Simulation summary

crystal	symmetry	case	theory	remark	result
Ag-Pd-Sn compound Ag2PdSn	P21/m	-	GGA-PBEsol	-	near-Fermi-level density of states (DOS, window half-width ≈ 0.2 eV) 0.346 states/eV per atom
titanium chromium silicide Ti2CrSi6	C222	(001) facet, slab thickness = 6.4 Å	GGA-PBE	doubtful	surface energy γ 1.82 J/m2
Nb2W2S3Se4Te	Cm	-	rev-vdW-DF2	-	near-Fermi-level density of states (DOS, window half-width ≈ 0.4 eV) 0.519 states/eV per atom; mixing energy relative to W4S3Se4Te and Nb4S3Se4Te in the Cm structure 0.381 meV per atom
Pb2SnS2Se	P3m1	(11-20) facet, slab thickness = 6.4 Å	HSE06@PBE	-	theoretical Eg (direct) 1.090 eV
lithium rhodium arsenide LiRh2As	Fm-3m	(110) facet, slab thickness = 6.2 Å	r2SCAN+rVV10	-	work function Φ 3.88 eV
Nb2AsP	Imm2	-	SevenNet-l3i5 (machine-learned potential)	-	B0 175 GPa
SnSiC2	P63mc	Bi substituting for Sn, 25% Bi	rSCAN	doubtful	theoretical largest gap near EF 0.325 eV
PtTe2	P-3m1	neutral H interstitial, 27-atom cell, Pt-rich	r²SCAN	-	E_form 0.85 eV
ordered SnSe0.5S1.5	R-3m	tellurium-for-sulfur substitution, 1-in-12 replacement	optB88-vdW	doubtful: it includes the strain energy of another functional's geometry	ΔE_sub 0.91 eV
ordered Mg0.25Cd0.75Te	R3m	(11-20) facet, slab thickness = 9.2 Å	LDA	-	VBM depth below vacuum 5.54 eV
ordered W0.5Mo0.5SeTe	Pmn21	nanosheet, 3-layer stack	r2SCAN+D3(BJ)	doubtful	work function Φ 4.49 eV
3C-silicon carbide	F-43m	(110) facet, 15.5 Å slab, dangling bonds saturated with H	r²SCAN	-	VBM depth below vacuum 5.25 eV
MgZn2S2Se	P3m1	neutral magnesium vacancy, cell size N_atoms = 24	GGA-PBE	doubtful: the moment doesn't fit the electron count, so bands are partly filled on this k-mesh	theoretical largest gap near EF 1.986 eV; theoretical E_gap (HOMO-LUMO) 0.000 eV
ZrPtSi2	Pmn21	(100) surface, 8.2 Å film	GGA-PBE	-	work function Φ 4.13 eV
Ti-Ni-Cu compound TiNiCu	I4mm	-	GGA-PBE	-	near-Fermi-level density of states (DOS, window half-width ≈ 0.4 eV) 0.517 states/eV per atom
Bi2Te3	R-3m	sheet, 2 layers	r2SCAN+D3(BJ)	doubtful: it includes the strain energy of another functional's geometry	cleavage energy 0.28 J/m2